Simulation summary

Ta2MoMn (space group Fm-3m) | MACE-MPA-0 (machine-learned potential) | bulk modulus: 267 GPa
Ni₄BSi (space group P4/mmm) | HSE06 | bulk modulus: 213 GPa